Calculated properties

| Formula | Space group | System | Method | Result |
|---|---|---|---|---|
| GeSi3 | R3m | +1.5% biaxial strain in the (0001) plane | GFN1-xTB (tight binding) | energy relative to the unstrained cell 5.187 meV/atom; mean in-plane stress, positive in tension 2.398 GPa |
| InGaPAs | R3m | -1% biaxial strain in the (0001) plane | DFT (PBE) | energy relative to the unstrained cell 2.228 meV/atom; mean in-plane stress, positive in tension -1.381 GPa |
| ordered Mg0.5Zn0.5O | P3m1 | biaxially strained by +1% in the (0001) plane | rigid-ion Morse (force field) | energy relative to the unstrained cell 1.022 meV/atom; mean in-plane stress, positive in tension 1.341 GPa |
| tetragonal barium metatitanate | - | biaxially strained by +1% in the (001) plane | r2SCAN meta-GGA | energy relative to the unstrained cell 2.188 meV/atom; mean in-plane stress, positive in tension 2.771 GPa |
| CaMgPt6O8 | Pm-3 | biaxially strained by +3% in the (110) plane, cell otherwise fixed | MACE-MPA-0 (machine-learned potential) | energy relative to the unstrained cell 25.78 meV/atom; mean in-plane stress, positive in tension 10.73 GPa |
| ZrTa3AlC5 | R3m | -1.5% axial strain in the [0001] direction | MACE-MPA-0 (machine-learned potential) | energy relative to the unstrained cell 3.634 meV/atom; uniaxial stress, positive in tension -6.809 GPa |
| ordered BaZr0.5Ti0.5O3 | P4/mmm | -2% axial strain in the [110] direction | DFT (PBEsol) | energy relative to the unstrained cell 5.146 meV/atom; uniaxial stress, positive in tension -6.120 GPa |
| Cd3S2Se | Cm | -0.75% biaxial strain in the (100) plane | MACE-MPA-0 (machine-learned potential) | energy relative to the unstrained cell 0.545 meV/atom; mean in-plane stress, positive in tension -0.424 GPa |
| Cr5P4I4 | P3m1 | biaxially strained by +1% in the (0001) plane | SevenNet-l3i5 (machine-learned potential) | energy relative to the unstrained cell 1.257 meV/atom; mean in-plane stress, positive in tension 0.837 GPa |
| AlBN2 | Cm | +4.5% uniaxial strain along [010] | CHGNet 0.3.0 (machine-learned potential) | energy relative to the unstrained cell 21.29 meV/atom; uniaxial stress, positive in tension 17.44 GPa |
| Si2GeO6 | C222 | biaxially strained by +2% in the (010) plane, cell otherwise fixed | DFT (PBEsol) | energy relative to the unstrained cell 9.789 meV/atom; mean in-plane stress, positive in tension 5.448 GPa |
| ordered SnTiS0.5Se3.5 | P3m1 | +0.8% axial strain in the [11-20] direction | rev-vdW-DF2 | energy relative to the unstrained cell 0.385 meV/atom; uniaxial stress, positive in tension 0.708 GPa |
| ordered NiGe0.5Si0.5 | P2_1/m | biaxially strained by -1% in the (001) plane | SevenNet-0 (machine-learned potential) | energy relative to the unstrained cell 1.126 meV/atom; mean in-plane stress, positive in tension -1.393 GPa |
| MnSnN2 | C2/m | biaxially strained by +2.4% in the (010) plane, cell otherwise fixed | MACE-MPA-0 (machine-learned potential) | energy relative to the unstrained cell 11.06 meV/atom; mean in-plane stress, positive in tension 6.044 GPa |
| zinc-blende gallium monoarsenide | - | +2% [111] uniaxial strain, lateral dimensions fixed | MACE-MPA-0 (machine-learned potential) | energy relative to the unstrained cell 3.557 meV/atom; uniaxial stress, positive in tension 2.357 GPa |
| wurtzite MgO | P63mc | +0.8% uniaxial strain along [11-20] | DFT (PBEsol) | energy relative to the unstrained cell 0.230 meV/atom; uniaxial stress, positive in tension 0.724 GPa |
| MnFeCo2Ni4 | Pmm2 | biaxially strained by -0.5% in the (010) plane | PET-OMat-S (machine-learned potential) | energy relative to the unstrained cell 0.366 meV/atom; mean in-plane stress, positive in tension -1.073 GPa |
| ordered Mg0.5Zn0.5Se | P3m1 | biaxially strained by +1.6% in the (0001) plane | DFT (PBE) | energy relative to the unstrained cell 3.460 meV/atom; mean in-plane stress, positive in tension 1.428 GPa |
| K2CaC2O6 | R-3m | +3% axial strain in the [1-100] direction | PBEsol+D3 | energy relative to the unstrained cell 3.458 meV/atom; uniaxial stress, positive in tension 2.787 GPa |
| ordered PbHgSe0.5Te1.5 | Cm | +1.2% axial strain in the [010] direction | SevenNet-0 (machine-learned potential) | energy relative to the unstrained cell 0.315 meV/atom; uniaxial stress, positive in tension 0.230 GPa |
| rock-salt titanium(IV) carbide | - | biaxially strained by +3% in the (111) plane, cell otherwise fixed | GFN1-xTB (tight binding) | energy relative to the unstrained cell 32.48 meV/atom; mean in-plane stress, positive in tension 16.37 GPa |
| SnPtS2Se2 | Pm | biaxially strained by +3% in the (001) plane | PET-OMAD-S+D3(BJ) (machine-learned potential) | energy relative to the unstrained cell 15.61 meV/atom; mean in-plane stress, positive in tension 4.270 GPa |
| laitakarite (Bi4Se3) | R-3m | biaxially strained by +0.8% in the (0001) plane | PBE+D3(BJ) | energy relative to the unstrained cell 0.839 meV/atom; mean in-plane stress, positive in tension 0.549 GPa |
| ordered Al0.5Ga0.5As0.5P0.5 | Pmm2 | biaxially strained by +1.2% in the (010) plane | PET-OMAD-S (machine-learned potential) | energy relative to the unstrained cell 2.768 meV/atom; mean in-plane stress, positive in tension 1.734 GPa |